{"compound": "chalcopyrite SnBeP₂", "method": "r2SCAN", "effective e33 along the optimum direction [C/m²]": 0.05, "maximum longitudinal piezoelectric strain coefficient [pC/N]": 0.4, "maximum shear piezoelectric coefficient d [pC/N]": 0.8, "hydrostatic piezoelectric strain coefficient (magnitude) [pC/N]": 0.0, "max. longitudinal piezo voltage constant g [mV m/N]": 3.8, "largest electromechanical coupling k_t² [%]": 0.0}
{"compound": "BaCaAuBi", "space_group": "F-43m", "method": "r2SCAN+rVV10 and r2SCAN", "effective e33 along the optimum direction [C/m²]": 0.39, "hydrostatic piezoelectric strain coefficient (magnitude) [pC/N]": 0.0, "largest electromechanical coupling k_t² [%]": 1.0, "maximum effective transverse piezoelectric coefficient e31,f [C/m²]": 0.69}
{"compound": "Zn₄B₆O₁₂Te", "space_group": "I4̄3m", "method": "r2SCAN", "effective e33 along the optimum direction [C/m²]": 0.05, "maximum longitudinal piezoelectric strain coefficient [pC/N]": 0.2, "maximum shear piezoelectric coefficient d [pC/N]": 0.4, "hydrostatic piezoelectric strain coefficient (magnitude) [pC/N]": 0.0, "max. longitudinal piezo voltage constant g [mV m/N]": 3.2, "largest electromechanical coupling k_t² [%]": 0.0}
{"compound": "kesterite-type CZGeS", "method": "r2SCAN", "effective e33 along the optimum direction [C/m²]": 0.12, "maximum longitudinal piezoelectric strain coefficient [pC/N]": 1.2, "maximum shear piezoelectric coefficient d [pC/N]": 2.5, "hydrostatic piezoelectric strain coefficient (magnitude) [pC/N]": 0.0, "max. longitudinal piezo voltage constant g [mV m/N]": 13.4, "largest electromechanical coupling k_t² [%]": 0.1}